At the G0W0@ωB97X-D3(BJ)//ωB97X-D3(BJ) level, gaseous GaMe2Et (name: ethyldimethylgallium) (remark: not checked against measurements) shows a binding energy of occupied level 2 (counted from the highest, with levels of like energy grouped) of 9.8 eV, a binding energy of occupied level 3 (counted from the highest, with levels of like energy grouped) of 12.4 eV, a binding energy of occupied level 4 (counted from the highest, with levels of like energy grouped) of 12.7 eV, a binding energy of occupied level 5 (counted from the highest, with levels of like energy grouped) of 13.4 eV, a binding energy of occupied level 6 (counted from the highest, with levels of like energy grouped) of 13.8 eV and a binding energy of occupied level 7 (counted from the highest, with levels of like energy grouped) of 14.7 eV.
According to G0W0@ωB97X-D3(BJ)//ωB97X-D3(BJ), gaseous TePhCl (name: chloro(phenyl)tellurium) (remark: not checked against measurements) has a binding energy of occupied level 2 (counted from the highest, with levels of like energy grouped) of 9.6 eV, a binding energy of occupied level 3 (counted from the highest, with levels of like energy grouped) of 10.5 eV, a binding energy of occupied level 4 (counted from the highest, with levels of like energy grouped) of 11.8 eV, a binding energy of occupied level 5 (counted from the highest, with levels of like energy grouped) of 12.0 eV, a binding energy of occupied level 6 (counted from the highest, with levels of like energy grouped) of 12.6 eV and a binding energy of occupied level 7 (counted from the highest, with levels of like energy grouped) of 12.7 eV.
At the G0W0@ωB97X-D3(BJ)//ωB97X-D3(BJ) level, gaseous SnMe2I2 (name: diiododimethyltin) (remark: not checked against measurements) shows a binding energy of occupied level 2 (counted from the highest, with levels of like energy grouped) of 9.6 eV, a binding energy of occupied level 3 (counted from the highest, with levels of like energy grouped) of 9.8 eV, a binding energy of occupied level 4 (counted from the highest, with levels of like energy grouped) of 9.9 eV, a binding energy of occupied level 5 (counted from the highest, with levels of like energy grouped) of 11.1 eV, a binding energy of occupied level 6 (counted from the highest, with levels of like energy grouped) of 11.2 eV and a binding energy of occupied level 7 (counted from the highest, with levels of like energy grouped) of 11.4 eV.
According to G0W0@ωB97X-D3(BJ)//ωB97X-D3(BJ), gaseous Mg(SiH3)2 (name: bis(silyl)magnesium) (remark: not checked against measurements) has a binding energy of occupied level 2 (counted from the highest, with levels of like energy grouped) of 10.3 eV, a binding energy of occupied level 3 (counted from the highest, with levels of like energy grouped) of 12.1 eV and a binding energy of occupied level 4 (counted from the highest, with levels of like energy grouped) of 17.2 eV.
According to G0W0@ωB97X-D3(BJ)//ωB97X-D3(BJ), gaseous [MgF2]2 (name: magnesium difluoride dimer) (remark: not checked against measurements) has a binding energy of occupied level 2 (counted from the highest, with levels of like energy grouped) of 14.2 eV, a binding energy of occupied level 3 (counted from the highest, with levels of like energy grouped) of 15.9 eV, a binding energy of occupied level 4 (counted from the highest, with levels of like energy grouped) of 16.6 eV, a binding energy of occupied level 5 (counted from the highest, with levels of like energy grouped) of 17.0 eV, a binding energy of occupied level 6 (counted from the highest, with levels of like energy grouped) of 17.5 eV and a binding energy of occupied level 7 (counted from the highest, with levels of like energy grouped) of 34.5 eV.
According to G0W0@ωB97X-D3(BJ)//ωB97X-D3(BJ), gaseous ZnEt(iPr) (name: ethyl(isopropyl)zinc) (remark: not checked against measurements) has a binding energy of occupied level 2 (counted from the highest, with levels of like energy grouped) of 10.4 eV, a binding energy of occupied level 3 (counted from the highest, with levels of like energy grouped) of 11.8 eV, a binding energy of occupied level 4 (counted from the highest, with levels of like energy grouped) of 12.2 eV, a binding energy of occupied level 5 (counted from the highest, with levels of like energy grouped) of 12.6 eV, a binding energy of occupied level 6 (counted from the highest, with levels of like energy grouped) of 13.4 eV and a binding energy of occupied level 7 (counted from the highest, with levels of like energy grouped) of 13.8 eV.